With HSE06+D3(BJ)//r2SCAN+rVV10, we obtain for Pd_4 cluster supported on a WSe2 monolayer (no reaction with the surface) (remark: the same calculation in r2SCAN+rVV10 missed its lab check) an energy of the heaped or upright form less the flat-lying form of 0.20 eV.
With r2SCAN+rVV10, we obtain for a supported Cu_6 cluster on bare α-Al2O3(0001) (no reaction with the surface) (remark: this method missed its lab check; the flat form isn't level) an energy of the heaped or upright form less the flat-lying form of 0.50 eV.
With RPBE, we obtain for Pt_5 cluster on the clean Ta-terminated θ-TaN(0001) surface (no reaction with the surface) (remark: the same calculation in r2SCAN+rVV10 missed its lab check) an energy of the heaped or upright form less the flat-lying form of 2.41 eV.
With r2SCAN+rVV10, we obtain for Ta_3/graphene (no reaction with the surface) (remark: this method missed its lab check) an energy of the heaped or upright form less the flat-lying form of 1.14 eV.
With rev-vdW-DF2, we obtain for 4-atom Ru nanocluster on ML h-BN (no reaction with the surface) (remark: the same calculation in r2SCAN+rVV10 missed its lab check) an energy of the heaped or upright form less the flat-lying form of -0.14 eV.
Calculations on Al_6 adsorbed on pristine β-Si3N4(0001) (no reaction with the surface) with rev-vdW-DF2 (remark: the same calculation in r2SCAN+rVV10 missed its lab check; the surface is metastable, as it has a lower form; the flat form isn't level) yield an energy of the heaped or upright form less the flat-lying form of 0.63 eV.
Calculations on a 4-atom Ti cluster on Ta(110) (unreacted with the surface) with r2SCAN+rVV10 (remark: this method missed its lab check; its magnetic state differs between methods) yield an energy of the heaped or upright form less the flat-lying form of 2.61 eV.
Calculations on cobalt cluster containing 6 atoms, supported on rhodium(111) (no reaction with the surface) with PBEsol (remark: the same calculation in r2SCAN+rVV10 missed its lab check) yield an energy of the heaped or upright form less the flat-lying form of 0.91 eV.
With PBEsol, we obtain for Ru_2 cluster on α-cristobalite SiO2(101) functionalized with F at 4.9 per nm² (no reaction with the surface) (remark: the same calculation in r2SCAN+rVV10 missed its lab check; rests on an intact structure that is metastable against reacting with the surface) an energy of the heaped or upright form less the flat-lying form of -0.01 eV.
With PBEsol, we obtain for 4-atom Ag cluster on the clean buckled-dimer Si(100)-p(2×2) surface (no reaction with the surface) (remark: the same calculation in r2SCAN+rVV10 missed its lab check; may include a change of the surface itself) an energy of the heaped or upright form less the flat-lying form of 1.08 eV.
Calculations on a cluster of 6 W atoms on the bare monoclinic HfO2(-111) surface (no reaction with the surface) with HSE06+D3(BJ)//r2SCAN+rVV10 (remark: the same calculation in r2SCAN+rVV10 missed its lab check; the program warned about an electronic state) yield an energy of the heaped or upright form less the flat-lying form of -0.90 eV.
With PBEsol, we obtain for a 5-atom Ti cluster on bare TiN(100) (unreacted with the surface) (remark: the same calculation in r2SCAN+rVV10 missed its lab check) an energy of the heaped or upright form less the flat-lying form of 0.14 eV.
Calculations on Rh_4 adsorbed on pristine rutile TiO2(110) (no reaction with the surface) with PBEsol (remark: the same calculation in r2SCAN+rVV10 missed its lab check; depends on the slab's thickness) yield an energy of the heaped or upright form less the flat-lying form of -0.16 eV.
Calculations on a 4-atom Ti cluster on bare ZrN(100) (unreacted with the surface) with r2SCAN+rVV10 (remark: this method missed its lab check; its magnetic state differs between methods) yield an energy of the heaped or upright form less the flat-lying form of 2.58 eV.
With rev-vdW-DF2, we obtain for the Ru_n cluster (n = 4) adsorbed on a 1T-phase SnS2 monolayer (no reaction with the surface) (remark: the same calculation in r2SCAN+rVV10 missed its lab check; rests on an intact structure that is metastable against reacting with the surface; the flat form isn't level) an energy of the heaped or upright form less the flat-lying form of 1.75 eV.
Calculations on an adsorbed Rh3 cluster on otherwise adsorbate-free wurtzite ZnO(10-10) (no reaction with the surface) with PBEsol (remark: the same calculation in r2SCAN+rVV10 missed its lab check) yield an energy of the heaped or upright form less the flat-lying form of 0.95 eV.
Calculations on palladium cluster containing 5 atoms, supported on copper(100) (no reaction with the surface) with r2SCAN+rVV10 (remark: this method missed its lab check; a larger cell may hold a lower, longer shape; rests on an intact structure that is metastable against reacting with the surface) yield an energy of the heaped or upright form less the flat-lying form of 0.97 eV.
Calculations on a 2-atom Ti cluster on monolayer 1T-HfS2 (unreacted with the surface) with r2SCAN+rVV10 (remark: this method missed its lab check; its magnetic state differs between methods) yield an energy of the heaped or upright form less the flat-lying form of 2.57 eV.
Calculations on a 5-atom Mo cluster on bare tetragonal W2N(001), of the β-Mo2N type (unreacted with the surface) with r2SCAN+rVV10 (remark: this method missed its lab check; rests on an intact structure that is metastable against reacting with the surface; the slab's magnetism may be an artefact; the surface is metastable, as it has a lower form) yield an energy of the heaped or upright form less the flat-lying form of 0.31 eV.
With r2SCAN+rVV10, we obtain for manganese cluster containing 6 atoms, supported on ruthenium(0001) (no reaction with the surface) (remark: this method missed its lab check; a larger cell may hold a lower, longer shape; the program warned about an electronic state) an energy of the heaped or upright form less the flat-lying form of 1.50 eV.
With HSE06+D3(BJ)//r2SCAN+rVV10, we obtain for W_2 cluster supported on a WS2 monolayer (no reaction with the surface) (remark: the same calculation in r2SCAN+rVV10 missed its lab check; rests on an intact structure that is metastable against reacting with the surface) an energy of the heaped or upright form less the flat-lying form of 0.23 eV.
Calculations on a 6-atom Pt cluster on bare GaN(10-10) (unreacted with the surface) with r2SCAN+rVV10 (remark: this method missed its lab check; a larger cell may hold a lower, longer shape) yield an energy of the heaped or upright form less the flat-lying form of -0.14 eV.
Calculations on silver cluster containing 5 atoms, supported on iridium(111) (no reaction with the surface) with r2SCAN+rVV10 (remark: this method missed its lab check) yield an energy of the heaped or upright form less the flat-lying form of 0.60 eV.
With r2SCAN+rVV10, we obtain for Ru6 cluster on freestanding monolayer MoS2 with one in 16 top S atoms missing (no reaction with the surface) (remark: this method missed its lab check; the flat form isn't level) an energy of the heaped or upright form less the flat-lying form of -1.68 eV.